First-principles data

Calculations on elemental selenium (Se) (P$\bar{1}$) (at 1 GPa) with rev-vdW-DF2 yield a calculated band gap of 0.8 eV. Experimentally, Se (P3121) at ambient pressure has a band gap of 1.8 eV (0 K).
Calculations on Al$_2$AsGaSb$_2$ (I4mm) with WC yield a calculated band gap of 0.0 eV.
With HSEsol, we obtain for Ag$_2$Li$_7$Mg$_5$Ni$_4$ (Cm) (-1% biaxial strain in the (001) plane) a calculated band gap of 0.0 eV.
Calculations on Cu$_2$La$_3$O$_7$ (I4/mmm) with HSE yield a calculated band gap of 0.0 eV.
Calculations on Pt$_2$Re$_2$Se$_5$Te$_3$ (P3m1) with rev-vdW-DF2 yield a calculated band gap of 0.0 eV.
With PBEsol+SOC, we obtain for GeLaMn$_2$Si (I4mm) (spins ferromagnetic) a calculated band gap of 0.0 eV.
With MS2, we obtain for NaCaSb (F-43m) a calculated band gap of 1.8 eV.
Calculations on Au$_5$CdZn$_2$ (I4/mmm) with WC yield a calculated band gap of 0.0 eV.
With r²SCAN, we obtain for Al$_2$Au$_5$Ca$_2$ (P4/mmm) a calculated band gap of 0.0 eV.
With HSE06+D3, we obtain for thiourea (thiocarbamide) phase VI (Pnma) (at 4 GPa) a calculated band gap of 4.1 eV.
Calculations on LiLuNiPb (F$\bar{4}$3m) with PBE0-1/3 yield a calculated band gap of 1.0 eV.
Calculations on MoNbW (C2/m) (at 4 GPa) with r²SCAN yield a calculated band gap of 0.0 eV.